First-principles data

| Formula | Space group | System | Theory | Remark | Result |
|---|---|---|---|---|---|
| cadmium telluride | - | substitutional Os impurity at the Cd site (OsCd), spin-polarized, total moment 2 μB at charge state 0 and 3 μB at charge state -1 | hybrid DFT (HSE06) | the spin is unsure; a lower electronic state was found; such values missed their lab check | emission width at 0 K (hole capture at charge -1) 0.11 eV |
| MoN | Pnma | dissolved Au, rich limits set by the pure elements or spontaneous vacancies, ignoring other compounds | RPBE on r2SCAN geometries | the same calculation in r2SCAN missed its lab check; the perfect host can distort, which makes this less sure; this route is in doubt | equilibrium activation energy of diffusion by Mo vacancies, from its most stable site (Mo-rich) 2.60 eV; equilibrium activation energy of diffusion by Mo vacancies, from its most stable site (N-rich) 2.16 eV |
| isolated Mn(ads) at step B (triangular microfacet) of Au(111) | - | - | transition-state theory on PBEsol with r2SCAN+rVV10's prefactor | the same calculation in r2SCAN+rVV10 missed its lab check on barriers; the adatom is metastable, as it's lower once it enters or rearranges the surface | rate per path of hopping on the terrace (25 °C) 9.4e+10 s⁻¹ |
| indium gallium zinc oxide | #160 | B at an interstitial site (Bᵢ), modeled as ordered, net charge +3 per defect, ignoring phonon scattering by free carriers, mean over all directions | r2SCAN + T-matrix and Boltzmann transport | this method missed its lab check on dopants that give free carriers; the defect's scattering is probably a little low; the real, disordered material conducts heat much less well | threshold defect concentration (lowering the lattice thermal conductivity at 300 K by 10%) 9.7e+18 cm⁻³; threshold defect concentration (lowering the lattice thermal conductivity at 300 K by 50%) 1.8e+20 cm⁻³ |
| alpha-alumina | #167 | Cu-C pair (Cuᵢ–C_O), charge +1, spin 1, about C1 symmetry, nucleus: Al with 5 O at 1.83 to 2.03 Å and 1 C at 2.11 Å, 2.11 Å from the atom with the most spin | DD-PBE0 on HSE06 geometries | the isotropic part lacks core polarization | isotropic ²⁷Al hyperfine coupling a 43.2 MHz; axial ²⁷Al hyperfine coupling b (A∥ = a + 2b) 5.70 MHz |
| otherwise clean InP(111)A-2×2 | - | reaction AsH2C(CH3)3(g) + Cl* → AsHC(CH3)3* + HCl(g) (exchange with a surface group; the molecule's H atom bonds to the surface group's Cl atom, and the rest of the molecule stays on the surface) at a surface In atom, a neighbouring P bears H, 1.80 nm² cell | HSE06-D3(BJ)//r2SCAN+rVV10 | not checked against measurements | activation barrier (from the adsorbed state) 1.36 eV; transition-state energy (relative to the separated reactants) 0.25 eV; reverse barrier (from the adsorbed products) 0.02 eV; overall barrier (largest rise from any state to a later one, desorption included) 1.64 eV |
| single F atom inserted into amorphous Ru₇₂B₂₈ | - | averaged over cells, excluding ZPE | PBEsol on rescaled r2SCAN geometries | not checked against measurements; for H in metallic glasses such barriers are mostly above the measured ones; a learned potential made the glass | activation energy of permeation (per atom, from F2 gas) 1.64 eV |
| wet-etch step in which aqueous F⁻ breaks the Si-Ge bond of the SiGe cluster model Si(GeH₃)(OH)₂-GeH₃ | - | 6 extra explicit H2O, [etchant] = 1 M, associative pathway | B3LYP-D4/C-PCM | this method missed its lab check; ωB97M-V's barriers for Ge and SiGe are far above those from measured etch rates | Gibbs energy rise at 25 °C (between the two points that set ωB97M-V's barrier) 39.8 kJ/mol |
| CH₃CH₂CH adsorbed on Al-terminated D023-ZrAl₃(110) | - | - | RPBE//rev-vdW-DF2 | the same calculation in rev-vdW-DF2 missed its lab check | formation energy (against CH4(g) and H2(g)) 2.45 eV |
| a-Si₃N₄ slab carrying 4.3 F and 4.3 NH per nm² of surface | - | etch step (*N)2SiF2 + ClF3(g) → (*N)SiF3 + *N(ClF2) (ClF3 breaking the Si-N back bond; once the site has reacted with 1 HF), Si site, starting coordination 2 F (1.58, 1.58 Å) + 2 N (1.72, 1.74 Å), rupture of the 1.72 Å bond, lateral cell area 1.16 nm² | RPBE//r2SCAN+rVV10 | not checked against measurements; its edge-sharing tetrahedra may be unusually reactive; one patch of a glass that a learned potential made; one site of one small amorphous model; the surface is metastable, as it has a lower form | reaction energy (from the separated reactants to the product) -1.20 eV |
| tetragonal (P42/nmc) Hf0.5Zr0.5O2 with Gd on 12.5% of the cation sites and F on 6.25% of the anion sites | - | stress-free, one quasi-random Hf14Zr14Gd4O60F4 cell | hybrid DFT (HSE06) | not checked against measurements; the tetragonal cell is distorted, and is tetragonal only on average; 4f levels left out | calculated band gap (counting any defect levels) 5.80 eV |
| GeS₂ (amorphous) | - | reaction S-S + CH3OH → S-OCH3 + H-S of one molecule with one S-S bond, reacting bond 2.06 Å long, chosen for a low transition-state energy, attacked atom S bonded to 1 S and 1 Ge, leaving atom S bonded to 1 S and 1 Ge, angle 93° to the bond | r2SCAN on r2SCAN+rVV10 geometries | not checked against measurements; a learned potential made the glass | energy of the molecule beside the bond before it reacts (relative to the free gas and the empty glass) 0.14 eV |
| ruthenium diffusion along the CSL heterointerface of Rh(111) and Al-terminated α-phase Al₂O₃(0001) | - | lattices matched 3:1 by surface cells, in-plane rotation 30°, Al₂O₃ lattice strained to fit by -2.2% and -2.2% | RPBE | the same calculation in r2SCAN missed its lab check; an idealized interface; not relaxed in its magnetic state; the cell's two interfaces act on each other across the thin layer | segregation energy from its most stable site in bulk Rh (negative if bound) -0.10 eV |
| amorphous In-Ga-Zn oxide (In:Ga:Zn = 2:1:3) | - | O atom (bonded to 1 In, 1 Ga and 1 Zn; to 2 In, 1 Ga and 1 Zn without the defect; 2.51 Å from the defect) at an O vacancy (charge +2; the missing O was bonded to 1 Ga and 3 Zn; nearest metals Zn at 2.2 Å, Ga at 2.2 Å, Zn at 2.2 Å, Zn at 2.6 Å and Ga at 3.2 Å) | DFT (r2SCAN) | not checked against measurements; a learned potential made the glass; includes a lasting rearrangement of the glass; without the cell's charged background, about 0.2 eV higher per unit of positive charge; with the core hole its sign may differ | initial-state O 1s binding-energy shift (relative to its element's mean in the defect-free film) 0.59 eV; initial-state O 1s binding-energy shift (relative to the same atom without the defect) 0.24 eV |
| β-gallium oxide | #12 | Ga-Mg pair (Gaᵢ–Mg_Ga), ground-state configuration in each charge state | hybrid DFT (HSE06) | not checked against measurements | transition level above the valence band top at a hydrostatic volume change of -1.5% (+2/0) 4.264 eV; transition level above the valence band top at a hydrostatic volume change of +1.5% (+2/0) 4.057 eV; transition level above the valence band top at -2% biaxial strain in the (001) plane (+2/0) 4.277 eV; transition level above the valence band top at -1% strain under uniaxial stress along [100] (+2/0) 4.180 eV; transition level above the valence band top at +1% strain under uniaxial stress along [100] (+2/0) 4.139 eV |
| gaseous Mg(iPr)2 | - | name: diisopropylmagnesium | ωB97M-V//ωB97X-D3(BJ) | - | C 2p share of the orbital emptied by vertical ionization 75 %; H 1s share of the orbital emptied by vertical ionization 15 %; C 2s share of the orbital emptied by vertical ionization 6 %; share of the orbital emptied by vertical ionization that lies outside the free atoms' occupied shells 4 %; root-mean-square radius of the orbital emptied by vertical ionization 2.5 Å |